[DFT-r2SCAN] InAs (indium monoarsenide) in F-43m, under a constant hydrostatic pressure of 8 GPa, in shear on (111) along [11-2], other stresses relaxed, stress and strain counted from the hydrostatic state: enthalpy per atom relative to the unsheared state at a shear strain of 21% = 50.7 meV per atom, enthalpy per atom relative to the unsheared state at a shear strain of 24.5% = 64.4 meV per atom, enthalpy per atom relative to the unsheared state at a shear strain of 26.2% = 71.4 meV per atom, enthalpy per atom relative to the unsheared state at a shear strain of 28% = 78.3 meV per atom, enthalpy per atom relative to the unsheared state at a shear strain of 31.5% = 92.1 meV per atom